{"formula": "bare wurtzite ZnO(10-10)", "case": "surface Zn atom (bonded to H and 2 O; 0.3 Å above the adsorbate-free surface's top heavy atom) beside reacted SiH4 (split into SiH3 (on O) and H (on Zn)), coverage 0.75 per nm²", "xc": "r²SCAN+rVV10", "remark": "other products may be lower", "Zn–H bond length [angstrom]": 1.54, "Zn–O bond length [angstrom]": 1.98}